tetragonal Au4 Ga3 La1 in P4/mmm was studied in LDA (remark: doubtful: it includes the strain energy of another functional's geometry), where its formation energy from the elements equals -0.50 eV/atom.
monoclinic K1 S2 Sc1 in C2 (on the lattice of KAlS2) was studied in HSE06, where its theoretical direct band gap equals 3.244 eV.
Within HSE06, Ca2CdPt4Ge3 in P-4m2 is found to have a theoretical band gap Eg of 0.00 eV.
Cs3NaSe4 in Immm (on the lattice of Cs3NaTe4) was studied in HSE06, where its theoretical band gap Eg equals 1.58 eV.